Simulation summary

formula	space group	case	theory	remark	result
trigonal CoAuCu	P3m1, #156	(11-20)-plane biaxial strain: +3%, cell clamped out of plane	r2SCAN+rVV10	-	mean density of states in a window of roughly ±0.2 eV centred on EF 0.675 states/eV per atom; avg. Fermi velocity vF 4.333 10⁵ m/s; near-EF spin polarization -59.68 %; highest spin magnetic moment among all atomic sites 2.097 Bohr magnetons; strain energy 25.43 meV per atom; half-trace of the in-plane stress tensor (compression negative) 9.267 GPa
tetragonal LaMg6Al2	P4/mmm, #123	-	OFR2	-	mean density of states in a window of roughly ±0.2 eV centred on EF 0.376 states/eV per atom
beta-molybdenum monoboride	Cmcm, #63	-	optB88-vdW	-	mean density of states in a window of roughly ±0.2 eV centred on EF 0.464 states/eV per atom; avg. Fermi velocity vF 5.659 10⁵ m/s
trigonal HfSeTe	P-3m1, #164	-	MGGAC	-	mean density of states in a window of roughly ±0.2 eV centred on EF 0.193 states/eV per atom
orthorhombic HfCrPt4	Pmmm, #47	-	GGA-PBEsol	not the ground state	mean density of states in a window of roughly ±0.2 eV centred on EF 0.699 states/eV per atom; near-EF spin polarization 19.54 %; G_VRH 87.24 GPa; E_VRH 231.5 GPa; highest spin magnetic moment among all atomic sites 1.968 Bohr magnetons; νH 0.327
orthorhombic Ge5C	Imm2, #44	-	N12	-	mean density of states in a window of roughly ±0.2 eV centred on EF 0.063 states/eV per atom
BaRh3B2	P6/mmm	-2% biaxial strain in the (0001) plane	optB88-vdW	-	mean density of states in a window of roughly ±0.2 eV centred on EF 0.459 states/eV per atom; strain energy 13.19 meV per atom; half-trace of the in-plane stress tensor (compression negative) -6.609 GPa
monoclinic ordered AlP0.5Sb0.5	C2/m, #12	with the lattice vectors of Ga2PSb	BEEF-vdW	-	mean density of states in a window of roughly ±0.2 eV centred on EF 0.408 states/eV per atom; avg. Fermi velocity vF 8.316 10⁵ m/s
orthorhombic ZrTiAu	Imma, #74	-	OFR2	-	mean density of states in a window of roughly ±0.2 eV centred on EF 1.317 states/eV per atom
Ba4PtP	P2/m	+1% biaxial strain in the (010) plane	r²SCAN	-	mean density of states in a window of roughly ±0.2 eV centred on EF 0.628 states/eV per atom
rhombohedral In3Te4	R-3m, #166	+0.5% biaxial strain parallel to (0001)	rVV10	-	mean density of states in a window of roughly ±0.2 eV centred on EF 0.285 states/eV per atom; strain energy 0.294 meV per atom; half-trace of the in-plane stress tensor (compression negative) 0.298 GPa
trigonal Pt7Ni2	P-31m, #162	at a pressure of 7.5 GPa	HSE06	-	mean density of states in a window of roughly ±0.2 eV centred on EF 0.495 states/eV per atom; near-EF spin polarization -4.38 %; highest spin magnetic moment among all atomic sites 1.470 Bohr magnetons
tetragonal HfZrZn2Cu2Al2	P-4m2, #115	-	WC	-	mean density of states in a window of roughly ±0.2 eV centred on EF 0.300 states/eV per atom
trigonal CaMgPd2Ga2	P-3m1, #164	-	r²SCAN	-	mean density of states in a window of roughly ±0.2 eV centred on EF 0.383 states/eV per atom; polarization-averaged intraband plasma energy 6.023 eV; intraband plasma energy for polarisation parallel to the basal plane 6.762 eV; intraband plasma frequency ωp (E ∥ c) 4.168 eV; direction-averaged ρλ 12.12 10⁻¹⁶ Ω m²; basal-plane ρλ 9.937 10⁻¹⁶ Ω m²
tetragonal Pt2Cu	I4/mmm, #139	-	HSE06	-	mean density of states in a window of roughly ±0.2 eV centred on EF 0.720 states/eV per atom; avg. Fermi velocity vF 5.289 10⁵ m/s
Pd3Cu2	R-3m	at 8 GPa	r2SCAN+rVV10	-	mean density of states in a window of roughly ±0.2 eV centred on EF 0.799 states/eV per atom
tetragonal Ru3Al2Si	P4/mmm, #123	-	BEEF-vdW	-	mean density of states in a window of roughly ±0.2 eV centred on EF 0.618 states/eV per atom
tetragonal AgPtNiZn	I-4m2, #119	-	rSCAN	-	mean density of states in a window of roughly ±0.2 eV centred on EF 0.506 states/eV per atom; avg. Fermi velocity vF 5.874 10⁵ m/s
hcp ruthenium metal	-	+1.5% [11-20] uniaxial strain	r²SCAN	-	mean density of states in a window of roughly ±0.2 eV centred on EF 0.780 states/eV per atom; avg. Fermi velocity vF 6.687 10⁵ m/s; strain energy 4.672 meV per atom; tension-positive uniaxial stress 7.283 GPa
trigonal ZrSnS2Te2	P3m1, #156	+1.5% [11-20] uniaxial strain, lateral dimensions fixed	HSE06+D3(BJ)	-	mean density of states in a window of roughly ±0.2 eV centred on EF 0.076 states/eV per atom; strain energy 1.578 meV per atom; tension-positive uniaxial stress 1.332 GPa
cubic CoGeSi	F-43m, #216	-	LDA	-	mean density of states in a window of roughly ±0.2 eV centred on EF 0.419 states/eV per atom; avg. Fermi velocity vF 6.654 10⁵ m/s; G_VRH 54.61 GPa; E_VRH 147.1 GPa; elastic tensor component C11 218.7 GPa; elastic tensor component C12 131.2 GPa
trigonal MoPt2Se4Te2	P-3m1, #164	-	HSE06	-	mean density of states in a window of roughly ±0.2 eV centred on EF 0.241 states/eV per atom; near-EF spin polarization 54.38 %; highest spin magnetic moment among all atomic sites 2.295 Bohr magnetons
orthorhombic Hf3BN2	Immm, #71	-	LDA	-	mean density of states in a window of roughly ±0.2 eV centred on EF 0.237 states/eV per atom
D019 Zr3Al	-	-	GGA-PBEsol	-	mean density of states in a window of roughly ±0.2 eV centred on EF 0.848 states/eV per atom